First-principles data

crystal, space group, system, functional, remark, result
hexagonal Au3Cu2Zn3, P-62m, "(10-10) facet, d_slab = 6.0 Å", r²SCAN+SOC, -, theoretical band gap Eg 0.0 eV
Tl2Cr2PbO8, R-3m, "neutral Cr vacancy, 26-atom cell", HSE06, -, theoretical largest eigenvalue gap in the neighborhood of the Fermi level 2.404 eV; theoretical energy gap between occupied and unoccupied states 2.404 eV
monoclinic N5S5Cl, C2/c, "substitutional I on the Cl site, 1 in every 4 substituted", PET-OMat-S (machine-learned potential), doubtful: it includes the strain energy of another functional's geometry, energy of substitution 0.5 eV
orthorhombic ZnTiO3, Cmc2_1, "(110) facet, d_slab = 11.8 Å", HISS, doubtful: it includes the strain energy of another functional's geometry, surface energy γ 1.2 J/m²
rhombohedral Y2Ir3Rh, R-3m, -, HSE06, -, D(E) averaged from about 0.4 eV below to about 0.4 eV above EF 0.516 states/eV per atom; Voigt–Reuss–Hill shear modulus 88.34 GPa; Hill-averaged Young's modulus 231.7 GPa; single-crystal elastic constant C11 339.9 GPa; single-crystal elastic constant C12 159.2 GPa; single-crystal elastic constant C13 126.9 GPa
Pd2Au3In2, -, "(100)-oriented film, roughly 9 angstroms thick, using the ordered phase's crystallographic axes", PBEsol, -, theoretical band gap Eg 0.0 eV
Cr, Pm-3n, "Si substituting for Cr (14-fold site), 1 in 32", r²SCAN, -, energy of substitution -0.7 eV
BaAgPdZn2, F222, -, HISS, -, average volume per atom 23 Å^3/atom
stannite Cu2CdSiTe4, I-42m, "substitutional Ga on the Cd site, 1 in every 4 substituted", HSE06, -, theoretical largest eigenvalue gap in the neighborhood of the Fermi level 0.222 eV; theoretical energy gap between occupied and unoccupied states 0.000 eV
UIrSi3, I4mm, "(100) surface, 6.2 Å film", PBEsol+D3(BJ), -, magnetization M 0.5 μ_B/atom
tetragonal TaVPd6, P4/mmm, "substitutional Hf on the Ta site, 1 in every 4 substituted", PBEsol, -, energy of substitution -1.7 eV
hexagonal La3CoAl3Si2, P-62m, "(10-10) facet, d_slab = 18.4 Å", LDA, -, WF 2.9 eV
monoclinic AlB2P2As, C2, "(100) facet, d_slab = 5.1 Å", LDA, -, valence band maximum below the vacuum level 5.2 eV
orthorhombic Zr2Sn, Pnma, "(100) facet, d_slab = 8.9 Å", r²SCAN+SOC, -, D(E) averaged from about 0.2 eV below to about 0.2 eV above EF 1.145 states/eV per atom
cubic Mn3Fe8Si5, Pm-3m, -, TM, "doubtful: the average over energy may be far from the value at the Fermi level itself, and can even change the other way", D(E) averaged from about 0.4 eV below to about 0.4 eV above EF 0.609 states/eV per atom
orthorhombic IrSi, -, "(010) facet, d_slab = 4.9 Å", PBEsol, -, surface energy γ 2.2 J/m²
monoclinic Sr2UCuAgS5, Cm, -, PBEsol, -, Cu–neighbour distance averaged over the 4 closest atoms 2.316 Å; Ag–neighbour distance averaged over the 4 closest atoms 2.493 Å
D022 VAl3, I4/mmm, "substitutional Sn on the Al site (site 2 of 2), 1 in every 27 substituted", r²SCAN+SOC, "doubtful: the average over energy may be far from the value at the Fermi level itself, and can even change the other way", D(E) averaged from about 0.4 eV below to about 0.4 eV above EF 0.220 states/eV per atom
trigonal ScPd2AgGa2, P-3m1, -, r²SCAN, -, unit-cell parameter a 4.399 Å; cell length c 5.857 Å
hexagonal Gd2O2S, P-3m1, "(11-20) facet, d_slab = 5.7 Å", r²SCAN, -, valence band maximum below the vacuum level 4.2 eV
hexagonal Ti4Al3, P6_3/m, "(0001) facet, d_slab = 6.7 Å", SG4, -, theoretical band gap Eg 0.0 eV
K3InBr4, I4/mmm, "(100) surface, 6.5 Å film", r²SCAN+D3(BJ)-ATM, -, valence band maximum below the vacuum level 4.8 eV
Ba5SbP2, Fmmm, "Te substituting for P, 1 in 8", PET-MAD-S 1.6 (machine-learned potential), -, energy of substitution -0.6 eV
monoclinic PdAgF4, P2_1/c, "(001) facet, d_slab = 11.2 Å", HSE06, doubtful: it includes the strain energy of another functional's geometry, surface energy γ 0.2 J/m²